- short-circuited Rh(111)/Hf0.5Zr0.5O2(111)/Rh(111) capacitor with the film in the ferroelectric Pca2_1 phase, 6 cation planes thick, ordered alloy, fcc Rh strained to fit the film, abrupt single-domain model, polarization counted from cubic fluorite, polarized from bottom to top, with one O vacancy just under cation plane 2 from the bottom (by its place in the cubic fluorite), on a site that is threefold in the bulk, one per 45 Å², neutral cell: r2SCAN+rVV10 (remark: not checked against measurements; the defect is spread over several sites) uncorrected E_vac relative to O2 at 0 K 4.70 eV, excess Bader electron count due to the defect, summed over the bottom electrode's own atoms 0.89, ΔNe (Bader, defect to top electrode's own atoms) 0.03